First-principles data

- TiC (P6/mmm), keeping the TiO lattice: DFT (LDA) DOS within ~0.2 eV of E$_F$ 0.665 states/eV per atom